First-principles data

DFT (PBEsol) run on monoclinic Cl1 Na1 O3 (P2_1/m) finished: lowest optical phonon at the zone centre (negative if imaginary) = 31.54 cm⁻¹, mean electronic relative permittivity = 2.465, long-wavelength refractive index (mean over directions) = 1.570; vs experiment: Cl1 Na1 O3 (G0_3, P213): refractive index 1.5151 (at 589 nm); Cl1 Na1 O3 (P213): electronic permittivity 2.26 (square of refractive index, labelled sodium D line)
DFT (PBEsol) run on wurtzite cadmium sulphide (P6_3mc), -1% isotropic strain within the (10-10) plane finished: lowest optical phonon at the zone centre (negative if imaginary) = 41.10 cm⁻¹
DFT (PBEsol) run on tetragonal ordered InAs0.5P0.5 (P-4m2), -1.2% isotropic strain within the (001) plane finished: lowest optical phonon at the zone centre (negative if imaginary) = 53.89 cm⁻¹
r2SCAN+rVV10 run on trigonal HfS2 (hafnium disulfide) (P-3m1), same cell size and shape as HfSe2 finished: lowest optical phonon at the zone centre (negative if imaginary) = 142.1 cm⁻¹